Computed values

When the insertion channel of the gas-phase GeH2 + Sn(CH3)4 reaction leading to Sn(GeH2CH3)(CH3)3 is calculated with PW6B95-D3(BJ)//ωB97X-D3(BJ), the reaction enthalpy at 298 K is -199.0 kJ/mol.

When an added Al atom (bonded to 4 O at 1.78 to 1.82 Å; 3.1 Å into the orthorhombic Hf0.5Zr0.5O2 from the electrode's outer plane that the polarization points away from) at Al on Zr's site (3.1 Å into the orthorhombic Hf0.5Zr0.5O2 from the electrode's outer plane that the polarization points away from) in a stack of orthorhombic Hf0.5Zr0.5O2 between TiN(111) electrodes with 5.6 more O per nm² is calculated with r2SCAN ΔSCF (remark: atoms' shifts narrowly missed their lab check; one small model of the interface; the oxide has a head-to-head domain wall; the oxide's binding energies are probably too high), the core-level Al 2p binding energy (from the Fermi level, calibrated to one measured line) is 75.31 eV.

We ran ωB97X-D3(BJ) on the oxidative addition reaction Rh(Me-amd)(CO)2(g) + H2O(g) → RhH(Me-amd)(OH)(CO)2(g) (Me-amd: N,N'-dimethylacetamidinate) (remark: a species has a lower, rearranged form) and found that its O-H distance (broken bond, in the product) is 2.57 Å, its O-H Mayer bond order (broken bond, in the product) is 0.00, its Rh-O distance (new bond in the product) is 2.00 Å, its Rh-O Mayer bond order (new bond in the product) is 0.83, its Rh-H distance (new bond in the product) is 1.56 Å and its Rh-H Mayer bond order (new bond in the product) is 0.87.

We ran TASK on a regular As-As bond with added N near the interface of Al2O3 on As-terminated In0.5Ga0.5As(001) (1.2 Å beneath the top (001) surface of In0.5Ga0.5As, As-terminated, in contact with Al2O3, interface 1) (remark: one site in one model; shallow levels aren't counted; includes a wider rearrangement of the stack) and found that its stable charge with the Fermi level at the VBM of In0.5Ga0.5As is 1 e and its stable charge with the Fermi level at the CBM of In0.5Ga0.5As is -1 e.

When a free-standing 0.43 nm thick (11-20) film of Al3Ir (P6_3/mmc, no. 194) (2-layer slab at 300 K, current in the [1-100] direction) is calculated with PBEsol on rescaled r2SCAN geometries (remark: not checked against measurements), the ballistic conductance per width is 2.74 G₀/nm, the ballistic conductance per cross-sectional area is 0.498 ×10¹⁵ S/m², the ratio to the bulk's ballistic conductance per area is 1.88 and the ratio to the bulk's conductivity (at the same constant relaxation time) is 1.24.

We ran r2SCAN on r2SCAN+rVV10 geometries on an F atom (bonded to B, and to Hf of the surface; one of 2 alike) of intact adsorbed BF3 on fluorinated monoclinic HfO2(001), with 7.6 bridging F per nm² (coverage 0.95 per nm²) (remark: one of several forms of this termination; the surface is metastable, as it has a lower form) and found that its Bader charge of F (ground state) is -0.81 e, its Bader charge of F (with the core hole, counting its charge) is -0.02 e, its adsorbate's gain of Bader electrons with the core hole (which overstates the charge transfer) is 0.17 and its range of the initial-state F 1s shifts over the like atoms (highest less lowest) is 0.22 eV.

When hydrogen interstitial defect in a-In-Si-O, In/Si = 5/1 (mean of the values at the individual sites) is calculated with HSE06 (relaxed in HSE06) (remark: a learned potential made the glass; not checked against measurements; leaves out levels buried in the valence band, so may be too shallow; some of its traps are shallow in r2SCAN, and may ionise in a larger cell), the filled Kohn-Sham defect level relative to the conduction band minimum (charge -1, as a hydroxyl beside two trapped electrons) is -0.86 eV.

When In at the coincidence interface of Cu(001) with TiN(001) (substituting on the most compressed Cu site, one solute atom per 0.83 nm², matched at 13:9 surface cells, rotated by 33.7°, TiN strained by 1.5% and 1.5%) is calculated with r²SCAN (remark: not checked against measurements; an idealized interface, with no sites tried inside the TiN), the segregation energy from a substitutional site in bulk Cu (negative if bound) is -0.31 eV.

We ran HSE on H interstitial near the amorphous Al2O3/amorphous Si3N4 interface (amorphous Al2O3 layer, 4.6 Å away from interface 1, bonded to 1 oxygen when the charge is +1 and to 1 aluminum when it is -1) (remark: one site in one model; its depth differs with its charge; this method missed its lab check; includes rebonding) and found that its mass-weighted displacement ΔQ between the charge states (+1/-1) is 7.1 amu^½ Å.

We ran G0W0@ωB97X-D3(BJ)//ωB97X-D3(BJ) on gaseous NiO (name: nickel monoxide) (remark: not checked against measurements) and found that its binding energy of occupied level 7 (counted from the highest, with levels of like energy grouped) is 12.2 eV, its binding energy of occupied level 8 (counted from the highest, with levels of like energy grouped) is 13.1 eV, its binding energy of occupied level 9 (counted from the highest, with levels of like energy grouped) is 13.3 eV, its binding energy of occupied level 10 (counted from the highest, with levels of like energy grouped) is 26.0 eV and its binding energy of occupied level 11 (counted from the highest, with levels of like energy grouped) is 27.9 eV.

We ran harmonic transition-state theory on r2SCAN+rVV10//rev-vdW-DF2 on MoCl5(ads) → MoCl4(ads) + Cl(ads) on Si-terminated Mo3Si(110), N(CH3)2-precovered at 3.0 nm⁻² (periodic surface cell of 1.35 square nanometres) (remark: the same calculation in rev-vdW-DF2 missed its lab check on clean surfaces' barriers; the layer rearranges into a higher form than its reference, and a lower one may exist; may be too fast, as any rise to the separated fragments isn't counted) and found that its log10 of the forward rate constant in s⁻¹ (200 °C) is 10.1, its log10 of the forward rate constant in s⁻¹ (300 °C) is 10.6, its log10 of the forward rate constant in s⁻¹ (400 °C) is 10.9 and its log10 of the reaction probability per collision from the gas (300 °C, if the layer doesn't block it) is 0.0.

We ran r2SCAN+rVV10//rev-vdW-DF2 on Mo(PF3)6(g) + 2 SiCl4(g) + 4 H2(g) → MoSi2(s) + 6 PF3(g) + 8 HCl(g) (remark: this method missed its lab check, putting depositions too far uphill) and found that its reaction free energy with each gas at 1 bar (200 °C) is 3.18 eV, its reaction free energy with each gas at 1 bar (300 °C) is 2.02 eV and its reaction free energy with each gas at 1 bar (400 °C) is 0.88 eV.

We ran r2SCAN on HSE06 geometries on an Ir interstitial defect in alpha-Al2O3 (charge +2, spin 1/2, about Ci symmetry, nucleus: O with 4 Al at 1.90 to 2.15 Å and 1 Ir at 2.03 Å, 2.03 Å from the atom with the most spin, mean of 4 alike) (remark: in a test radical the isotropic part was over 25% off the all-electron value) and found that its isotropic ¹⁷O hyperfine coupling a is -4.01 MHz and its axial ¹⁷O hyperfine coupling b (A∥ = a + 2b) is -1.52 MHz.

When the C self-interstitial next to Ge on a lattice site in diamond (C) (charge -1, spin 1/2, about Cs symmetry, nucleus: C with 3 C at 1.33 to 1.44 Å and 1 Ge at 2.08 Å, part of the defect, 1.33 Å from the atom with the most spin) is calculated with DD-PBE0 on HSE06 geometries, the isotropic ¹³C hyperfine coupling a is -24.6 MHz, the axial ¹³C hyperfine coupling b (A∥ = a + 2b) is -2.25 MHz and the net spin on the atom (in its Voronoi cell) is 0.002 electrons.

When the recoil ejection of SiF3 from the surface of slab of Si(100)-(2×1) with each dimer atom capped by one H and HF subsequently added at an areal density of 5.1 nm⁻² (SiF3 group with 1 Si–Si back-bond and its Si at 1.48 Å below the outermost atom, launched as a whole with 5.412 eV along the outward normal, 1.18 nm² surface cell, T = 0 K, single trajectory) is calculated with r2SCAN molecular dynamics, the force pulling the SiF3 back (at 298.3 fs) is 0.00 eV/Å and the force pulling the SiF3 back (at 430.3 fs) is -0.10 eV/Å.

When Mn_4 on bare CoSi2(111) terminated by a Si-Co-Si trilayer (most favorable adsorption geometry found, cluster unreacted with the surface) is calculated with r2SCAN+rVV10 (remark: this method missed its lab check; the flat form isn't level), the binding energy per atom against isolated adatoms (positive if bound) is -0.64 eV, the binding energy per atom against free atoms (positive if bound) is 3.91 eV and the energy to split into adsorbed clusters of 2 and 2 atoms is 0.38 eV.

When the gas-phase dissociative electron attachment e⁻ + PtCl2(tmeda) → PtCl(tmeda) + Cl⁻ (tmeda: tetramethylethylenediamine) is calculated with r2SCAN-D4//ωB97X-D3(BJ) (remark: not checked against measurements), the thermochemical threshold energy at 0 K is 0.51 eV.

When a Ga atom (neighbours O at 1.85, 1.86, 1.94 and 2.05 Å; H at 1.80 Å; nearest metal Ga at 2.91 Å; 1.6 Å from the defect) at an O vacancy holding one H (charge +1; as H on metal; the missing O was bonded to 1 In and 2 Ga; nearest metals Ga at 1.6 Å, In at 2.1 Å, Ga at 2.1 Å, In at 3.5 Å and Ga at 3.7 Å) in a-InGaO (In:Ga = 1:1) is calculated with HSE06 ΔSCF on r2SCAN geometries (remark: not checked against measurements; a learned potential made the glass; without the cell's charged background, about 0.2 eV higher per unit of positive charge), the core-level Ga 2p binding-energy shift (relative to its element's mean in the defect-free film) is 0.45 eV.

We ran ωB97X-D3(BJ) on the reactant complex of the gas-phase oxidative addition Ir(C2H4)Cp + N2H4 → Ir(C2H4)(NH2)2Cp (S = 0) and found that its entropy at 298 K and 1 bar relative to the separated reactants is -172.5 J/(mol K) and its total Hirshfeld charge on the first reactant's atoms is -0.24 e.

When Co diffusion by exchange with a vacancy in Au (Fm-3m, no. 225) (Au-site substitutional–vacancy pair, vacancy also on the Au site) is calculated with r²SCAN, the Bader charge of Co (at the transition state) is 0.66 e, the magnetic moment of Co (at the transition state) is 2.10 μB, the relaxation volume (at the transition state) is -7.7 Å³ and the shortest Co-Au distance (at the transition state) is 2.58 Å.

We ran LAK with a full core hole on r2SCAN geometries on an O atom (neighbours Zn at 1.90 Å (which has 4 O), Zn at 1.92 Å (4 O), Zn at 2.00 Å (3 O), Zn at 2.00 Å (4 O); 2.61 Å from the defect) at an O vacancy (charge 0; the missing O was bonded to 4 Zn; nearest metals Zn at 1.6 Å, Zn at 1.7 Å, Zn at 1.8 Å, Zn at 2.5 Å and In at 3.0 Å) in amorphous In-Zn oxide (In:Zn = 1:5) (1 eV broadening, energy scale calibrated to ZnO's measured peak) (remark: not checked against measurements; a learned potential made the glass; it may ionize in a larger cell) and found that its peak cross-section of the O K-edge absorption (1st of 3 peaks) is 0.84 Mb, its peak cross-section of the O K-edge absorption (2nd of 3 peaks) is 1.06 Mb and its peak cross-section of the O K-edge absorption (3rd of 3 peaks) is 0.35 Mb.

We ran HSE06 on r2SCAN geometries on an O atom (bonded to 1 In and 2 Ga; 3.18 Å from the defect) at interstitial H (charge -1; as H on metal; nearest metals In at 1.8 Å, Ga at 1.9 Å, Ga at 2.6 Å, In at 2.7 Å and Ga at 3.2 Å) in a-InGaO (In:Ga = 1:2) (remark: such values missed their lab check; a learned potential made the glass; usually not the lowest form at this charge) and found that its quadrupole coupling C_Q of ¹⁷O is 5.03 MHz.

We ran HSE on interstitial Cl in BiSbTe3 (P2/m) (an ordered alloy) (remark: a lower state may be missing; this method missed its lab check) and found that its highest stable charge is 1 e and its lowest stable charge is -1 e.

When a surface Ti atom (bonded to 8 Si, and to N of the adsorbate; 0.1 Å above the adsorbate-free surface's top heavy atom; one of 2 alike) beside intact adsorbed Ti(NMe2)4 on clean (001) face of TiSi2 in the C54 structure (surface concentration Γ = 0.64 nm⁻²) is calculated with r2SCAN on r2SCAN+rVV10 geometries (remark: the thin slab distorts; the surface is metastable, as it has a lower form; partly dissociated, with a bond stretched by over 18%), the Bader charge of Ti (ground state) is 1.42 e and the Bader charge of Ti (with the core hole, counting its charge) is 1.01 e.